{"compound": "La3Cd2As6", "space_group": "C2/m", "system": "r2SCAN structure, axes b < c < a", "method": "PBEsol + Boltzmann transport with a constant relaxation time", "remark": "the same calculation in r2SCAN missed its lab check on Hall coefficients for a constant mean free path; the mean Hall coefficient's sign depends on the scattering that is assumed; so anisotropic that a polycrystal's value can lie far from the mean; numerically unsure, as it hardly conducts in one direction", "ordinary weak-field Hall coefficient at 295 K (negative if electron-like) (averaged over directions) [×10⁻¹⁰ m³/C]": -1.55}